compound & measured & method & shear modulus [GPa] & Young's modulus [GPa] \\
\hline
gamma-Ni$_{31}$Si$_{12}$ & Ni31Si12 (P321): Young's modulus = 177 GPa (average in polycrystalline thin film) & r2SCAN & 76 & 204 \\